Computed values

TASK on r2SCAN geometries run on In-site-doped InP (F-43m) with 7.3×10²⁰ Be atoms per cm³ (3.7% of that sublattice), periodic array of neutral dopants, at the undoped r2SCAN+rVV10 lattice, no spin-orbit coupling (remark: the same calculation in HSE06 missed its lab check) finished: absorption-edge blueshift of the pristine host in the rigid-band approximation (RBA) at equivalent hole doping = 0.368 eV, rigid-band optical mass of the undoped host at the same hole density = 0.500 m₀, unscreened free-carrier plasma energy from rigid emptying of the undoped host's valence bands to the same hole concentration = 1.42 eV